Calculated properties

formula & space group & system & theory & a-axis length [Å] & lattice constant c [Å] & mass per unit volume [g cm⁻³] & mean NN distance [Å] & mean distance between the titanium site and the 3 closest atoms [Å] \\
\hline
rhombohedral Ta$_2$NbTiC$_3$ & R3m & at 10 GPa & DFT (PBEsol) & 3.068 & 29.72 & 11.08 & 2.146 & 2.088 \\